wurtzite GaN co-doped with Zn (12.5% of cation sites) and Sn (12.5% of cation sites) (σ = 0, single SQS configuration, Ga36Zn6Sn6N48) was studied in LDA (remark: the same calculation in HSE06 missed its lab check), where its calculated band gap (counting any defect levels) equals 0.62 eV.
Within transition-state theory on HSE06-D3(BJ)//r²SCAN+rVV10, the reaction O-H* + MoOF4 → O-MoOF3* + HF on amorphous SiO2 with a methylated surface, used as a model of SiOCH, having 2.8 Si-CH3 and 1.4 OH per square nanometer (1.45 nm² slab cell, gas phase at 10 Pa) (remark: r2SCAN+rVV10 missed its lab check on sticking probabilities; one patch of a glass that a learned potential made; the slab may have a lower form) is found to have a log10 of the net rate per site in s⁻¹, ignoring competing reactions (150 °C) of 0.2, a log10 of the net rate per site in s⁻¹, ignoring competing reactions (250 °C) of 0.0, a log10 of the net rate per site in s⁻¹, ignoring competing reactions (350 °C) of -0.1 and a log10 of the net rate per site in s⁻¹, ignoring competing reactions (450 °C) of -0.1.
Within scalar-relativistic r²SCAN, an isolated pair of neutral He and Sb atoms (lowest electronic state found, spin-unrestricted) is found to have an expectation value of S² (0.35 Å apart) of 0.76, an expectation value of S² (0.4 Å apart) of 0.76, an expectation value of S² (0.45 Å apart) of 0.76, an expectation value of S² (0.5 Å apart) of 0.76, an expectation value of S² (0.6 Å apart) of 0.76 and an expectation value of S² (0.7 Å apart) of 0.76.
Within r2SCAN, iron on the gallium site with added hydrogen near the interface of a-Al2O3 on a-InGaZnO4 (distance from interface 1 into the amorphous InGaZnO4: 2.3 Å) (remark: one site in one model; this method missed its lab check) is found to have a O-H bond length (charge state +1) of 0.990 Å, a harmonic O-H stretch wavenumber (charge state +1) of 3239 cm-1, an anharmonic O-H stretch wavenumber (charge state +1) of 2912 cm-1, a harmonic O-D stretch wavenumber (charge state +1) of 2358 cm-1 and an anharmonic O-D stretch wavenumber (charge state +1) of 2187 cm-1.
Within r2SCAN, an In atom (bonded to 6 O; 2.98 Å from the defect) at interstitial H (charge +1; as a hydroxyl; nearest metals Ga at 2.4 Å, Ga at 2.5 Å, In at 2.5 Å, Ga at 2.8 Å and Ga at 2.9 Å) in amorphous In-Ga oxide (In:Ga = 1:5) (remark: not checked against measurements; a learned potential made the glass; without the cell's charged background, about 0.2 eV higher per unit of positive charge; with the core hole its sign may differ) is found to have an initial-state In 1s binding-energy shift (relative to its element's mean in the defect-free film) of 0.11 eV and an initial-state In 1s binding-energy shift (relative to the same atom without the defect) of 0.18 eV.
Within r²SCAN ΔSCF, F on the N site (F_N) in gallium nitride (charge +2, atom: Ga with 3 N at 1.88 to 1.89 Å and 1 F at 2.20 Å, 2.2 Å from the defect) (remark: such values missed their lab check, which had only other elements) is found to have a core-level Ga 2p binding-energy shift (relative to the perfect crystal) of 1.60 eV, an initial-state part of the Ga 2p shift (relative to the perfect crystal) of 1.55 eV and a final-state (screening) part of the Ga 2p shift (relative to the perfect crystal) of 0.05 eV.
Within scalar-relativistic r²SCAN, a two-atom system of uncharged Co and Cu in free space (lowest-energy electronic state found) is found to have a highest occupied orbital energy (0.6 Å apart) of -5.43 eV, a highest occupied orbital energy (0.7 Å apart) of -5.50 eV, a highest occupied orbital energy (0.8 Å apart) of -5.30 eV, a highest occupied orbital energy (0.9 Å apart) of -5.08 eV, a highest occupied orbital energy (1 Å apart) of -4.36 eV and a highest occupied orbital energy (1.1 Å apart) of -3.90 eV.
Within r²SCAN with spin–orbit coupling, pentatungsten trisilicide (I4/mcm) (remark: not checked against measurements) is found to have a ballistic conductance per area (across the (001) plane) of 0.398 ×10¹⁵ S/m², a ballistic conductance per area (across the (100) plane) of 0.465 ×10¹⁵ S/m², a ballistic conductance per area (across the (110) plane) of 0.446 ×10¹⁵ S/m², a ballistic conductance per area (across the (101) plane) of 0.419 ×10¹⁵ S/m², a ballistic conductance per area (across the (111) plane) of 0.429 ×10¹⁵ S/m² and a ballistic conductance per area (mean over all planes) of 0.444 ×10¹⁵ S/m².
Within LDA, a rutile TiO2 supercell (8 formula units) containing 1 interstitial H plus 1 Ga substituting for Ti (most stable configuration found, fully relaxed cell, P1 symmetry, parent rutile axes a ≤ b, monodomain response at 0 K and fixed strain) (remark: the same calculation in r2SCAN+rVV10 missed its lab check; undoped rutile TiO2 comes out much too soft) is found to have a lowest principal static permittivity of 78.6, a middle principal static permittivity of 130 and a highest principal static permittivity of 134.
InAs (F-43m) (in tension along [111], other stresses relaxed) was studied in r2SCAN, where its true tensile stress (at 1% tensile strain) equals 0.94 GPa, its true tensile stress (at 2.5% tensile strain) equals 2.33 GPa, its true tensile stress (at 5% tensile strain) equals 4.55 GPa, its true tensile stress (at 7.5% tensile strain) equals 6.56 GPa, its true tensile stress (at 10% tensile strain) equals 8.28 GPa and its true tensile stress (at 12.5% tensile strain) equals 9.59 GPa.
The reaction O-H* + MoO2Cl2 → O-MoO2Cl* + HCl at a full inhibitor layer of trimethoxy(propyl)silane (bound by Si(nPr)(OMe)3 + H* → SiC5H13O2* + CH4O; 2.3 per nm²) on monoclinic ZrO2(-111), hydroxylated (4.5 bridging OH per nm²) (1.33 nm² slab cell, gas phase at 10 Pa) was studied in transition-state theory on HSE06-D3(BJ)//r²SCAN+rVV10 (remark: not checked against measurements; no saddle was found; other bonds change too; the products lie above the transition state; with estimated vibrations), where its log10 of the net rate per site in s⁻¹, ignoring competing reactions (250 °C) equals -4.9, its log10 of the net rate per site in s⁻¹, ignoring competing reactions (400 °C) equals -3.8 and its log10 of the net rate per site in s⁻¹, ignoring competing reactions (550 °C) equals -3.1.
Within HSE06 on r²SCAN geometries, a Zn atom (bonded to 4 O; 2.56 Å from the defect) at interstitial H (charge +1; as a hydroxyl; nearest metals Ga at 2.3 Å, Zn at 2.6 Å, Zn at 2.7 Å, Ga at 2.9 Å and In at 3.1 Å) in low-density amorphous InGaZnO4 (5.53 g/cm³) (remark: such values missed their lab check; a learned potential made the glass) is found to have a quadrupole coupling C_Q of ⁶⁷Zn of 27.7 MHz.
Within r²SCAN on HSE06 geometries, Cu on Si's site in 4H-SiC (P63mc) (4H polytype, charge +1, spin 1, on the hexagonal site of Si, about C1 symmetry, nucleus: C with 3 Si at 1.87 Å and 1 Cu at 2.02 Å, with the most spin, mean of 2 alike) (remark: in a test radical the isotropic part was over 25% off the all-electron value) is found to have an isotropic ¹³C hyperfine coupling a of 35.2 MHz and an axial ¹³C hyperfine coupling b (A∥ = a + 2b) of 17.3 MHz.
Within LAK on r²SCAN geometries, a Ga atom (bonded to 4 O; 3.00 Å from the defect) at interstitial H (charge -1; as H on metal; nearest metals Zn at 1.6 Å, Zn at 1.9 Å, Ga at 2.2 Å, Ga at 3.0 Å and Ga at 3.1 Å) in amorphous Ga-Zn oxide (Ga:Zn = 1:1) (remark: such values missed their lab check; a learned potential made the glass; usually not the lowest form at this charge; the sign means little, as η is near 1) is found to have a quadrupole coupling C_Q of ⁷¹Ga of 12.9 MHz.
A C atom (in CH3; bonded to 3 H, and to 3 W of the surface) of reacted AlMe2(OiPr) (split into C4H10AlO (on W) and CH3 (on W)) on pristine W(110) (at a coverage of 0.88/nm²) was studied in r²SCAN on r²SCAN+rVV10 geometries (remark: other products may be lower), where its Bader charge of C (ground state) equals -0.60 e, its Bader charge of C (with the core hole, counting its charge) equals -1.32 e and its adsorbate's gain of Bader electrons with the core hole (which overstates the charge transfer) equals 0.65.
O on As's site next to O on As's site in zinc-blende GaAs (F-43m) (charge +2, atom: As with 4 Ga at 2.44 to 2.56 Å, 3.8 Å from the defect) was studied in PBEsol ΔSCF on r²SCAN geometries (remark: such values missed their lab check; one k-point can split like atoms by about 0.3 eV), where its core-level As 3d binding-energy shift (relative to the perfect crystal) equals 0.43 eV.